Calculated properties

Task: estimate the B2GP-PLYP-D3(BJ)//ωB97X-D3(BJ) result for the gas-phase EI fragmentation pathway PH2(NH2) + e⁻ → [PH2]⁺ + NH2 + 2e⁻ (remark: not checked against measurements).
Answer: thermochemical threshold at 0 K 12.93 eV

Task: estimate the ωB97M(2) with measured sublimation enthalpies and rev-vdW-DF2's formation energy of the solid result for the reaction 2 TiI4(g) + SiCl4(g) + 4 H2(g) → TiSi(s) + TiCl4(g) + 8 HI(g) (remark: the same calculation in ωB97M-V missed its lab check).
Answer: Δ_rH(298 K) 5.61 eV